Calculated properties

Task: estimate the DFT-r2SCAN result for W solute at the Σ9(221)[1$\bar{1}$0] STGB in bcc Mo (replacing molybdenum 3.3 Å from the grain-boundary plane, one solute atom for every 0.89 nm²) (remark: this method missed its lab check).
Answer: segregation energy from substitutional solution in bulk molybdenum (negative when the solute is bound) 0.04 eV